the lonsdaleite germanium (11-20) surface (12.2 Å film, hydrogen-capped) was studied in PBE, where its ionisation energy equals 4.38 eV.
Within HSEsol, the TiGe2O6 (001) surface in C2, monoclinic (11.6 Å film) is found to have a calculated minimum direct band gap of 5.344 eV.
An yttrium-for-lutetium substitution (Y(Lu)) in lutetium fluoride (LuF3) in P-3m1, trigonal (1 in 9) was studied in HSE06@PBE, where its calculated largest energy gap near the Fermi level equals 9.810 eV and its calculated E_LUMO − E_HOMO equals 9.810 eV.
Within r2SCAN, AlB2-type yttrium diboride is found to have a length of lattice vector a of 3.300 Å, a lattice parameter c of 3.864 Å, a ρ_calc of 5.037 g/cm3, an average nearest-neighbour interatomic distance of 2.175 Å and a minimum nearest-neighbour distance of 1.905 Å. As measured, it has a = 3.3 Å (AlB2 type) and a density of 5.05 g/cm³ (AlB2 type, calculated from lattice parameters).
Within TPSS, an atomically thin sheet of SnSb2Te4 in R-3m, rhombohedral (2 layers) is found to have an ionisation energy of 4.67 eV.
Within PBE, the (001) surface of TaAl12 in Im-3 (11.5 Å film) is found to have a calculated band gap of 0.00 eV.
cesium tin(IV) iodide (Cs2SnI6) in Fm-3m, cubic was studied in PET-MAD-S 1.6 (machine-learned potential), where its enthalpy of formation equals -1.24 eV atom⁻¹.
Neutral antisite selenium on the indium sublattice (Se(In)) (site 3 of 4) in In4Se3S in P3m1, trigonal (32-atom cell, from the pure elements) was studied in PBE+D3(BJ), where its ΔE_f equals 2.25 eV.
Within PBEsol, a (110)-oriented surface of YPdGe (yttrium palladium germanide) in F-43m, cubic (6.8 Å film) is found to have a D(E) averaged from about 0.2 eV below to about 0.2 eV above E_F of 0.699 states/eV per atom.
Within HSE06@PBE, neutral antisite zinc on the tellurium sublattice (Zn(Te)) in Zn3SSeTe in P3m1, trigonal (24-atom cell) (remark: doubtful: differences from other cells or methods may come from unequal k-meshes, smearings or other settings) is found to have a calculated largest energy gap near the Fermi level of 1.058 eV.
Within HSE06@PBE, an atomically thin sheet of SnPtSSe3 in Pm, monoclinic (1 layer) (remark: doubtful: the k-points may have missed a band edge, or a crossing of bands) is found to have a calculated band gap of 1.45 eV.
As substituting for Se (next to 3 Hg and 1 Zn) in HgZn5Se2Te4 in P3m1 (1 in 6) was studied in PBEsol, where its length of lattice vector a equals 4.228 Å, its lattice parameter c equals 20.99 Å, its average nearest-neighbor distance at the 4-coordinate dopant site equals 2.504 Å and its relative change in mean atomic volume equals -0.327 %.